formula, case, method, remark, "molecular E_ads, negative for exothermic adsorption [eV]"
bare TiC(100), "bis(ethylcyclopentadienyl)ruthenium adsorbed, 1.21 nm² cell", r2SCAN+rVV10, not checked against measurements, -0.99
"Si(100)-(2×1) with two Cl per dimer, one on each dimer atom", "bis(cyclopentadienyl)ruthenium adsorbed, 1.18 nm² cell", r2SCAN+rVV10, not checked against measurements, -0.58
clean Cu(111), "RuO4 adsorbed on a full inhibitor layer of isopropanol (bound by iPrOH → C3H7O* + ½ H2; 3.4 per nm²), less one molecule per cell,, 1.48 nm² cell", rev-vdW-DF2//r2SCAN+rVV10, "not checked against measurements; the inhibitors move aside, over an unknown barrier", -2.69
amorphous HfO2 with 6.7×10¹⁴ OH/cm², "tetrakis(dimethylamido)hafnium adsorbed on a full inhibitor layer of benzotriazole (bound by benzotriazole + OH* → C6H4N3* + H2O; 4.2 per nm²), less one molecule per cell,, 1.19 nm² cell", HSE06-D3(BJ)//r2SCAN+rVV10, not checked against measurements; one patch of a glass that a learned potential made, -0.86
(2×1)-reconstructed Si0.5Ge0.5(100) with each dimer atom capped by one H, "B2H6 adsorbed, 1.22 nm² cell", HSE06-D3(BJ)//r2SCAN+rVV10, not checked against measurements; one random arrangement of the alloy, -0.27
"Cu2O(100) terminated by 5.6 bridging OH per nm² (native Cu oxide model) with the chemisorbed product of MoO2Br2 at O-H*, namely O-MoO2Br*, after HBr is eliminated", "H2 adsorbed, 1.43 nm² cell", rev-vdW-DF2//r2SCAN+rVV10, not checked against measurements, -0.10
"native oxide of Co metal (wurtzite CoO(0001) model, 5.7 bridging OH groups per nm²)", "H2 adsorbed on a full inhibitor layer of bis(dimethylamino)dimethylsilane (bound by SiMe2(NMe2)2 + H* → SiC4H12N* + C2H7N; 2.8 per nm²), 1.40 nm² cell", optB88-vdW//r2SCAN+rVV10, r2SCAN+rVV10 missed its lab check on layers' densities and losses; this method nearly closes the oxide's gap, -0.08
amorphous SiO2 with 4.1 OH per nm², "(cyclopentadienyl)tris(dimethylamido)hafnium adsorbed on a full inhibitor layer of (dimethylamino)dimethyl(octyl)silane (bound by SiMe2(nOct)(NMe2) + H* → SiC10H23* + C2H7N; 2.8 per nm²), 1.45 nm² cell", HSE06-D3(BJ)//r2SCAN+rVV10, not checked against measurements; one patch of a glass that a learned potential made; the slab has a lower form, -1.08
amorphous Al2O3 with 7.2×10¹⁴ OH/cm², "MoCl5 adsorbed on a full inhibitor layer of pinacolborane (bound by HBpin + H* → BC6H12O2* + H2; 2.7 per nm²), 1.11 nm² cell", optB88-vdW//r2SCAN+rVV10, not checked against measurements; one patch of a glass that a learned potential made; the slab has a lower form, -0.89
clean W(110), "tetrakis(dimethylamido)hafnium adsorbed on a full inhibitor layer of phenylphosphonic acid (bound by PhPO3H2 → PC6H6O3* + ½ H2; 2.0 per nm²), less one molecule per cell,, 1.48 nm² cell", rev-vdW-DF2//r2SCAN+rVV10, not checked against measurements, -1.98
clean Rh(111), "HfCl4 adsorbed on a full inhibitor layer of aniline (bound by aniline → C6H6N* + ½ H2; 3.0 per nm²), less one molecule per cell,, 0.99 nm² cell", rev-vdW-DF2//r2SCAN+rVV10, "not checked against measurements; its electronic state is in doubt; r2SCAN+rVV10's magnetism here may be an artefact; the inhibitors move aside, over an unknown barrier", -1.55
β-Si3N4(0001) terminated with 6.0 Cl/nm² and 6.0 NH/nm², "MoCl5 adsorbed, 1.50 nm² cell", optB88-vdW//r2SCAN+rVV10, not checked against measurements, -0.50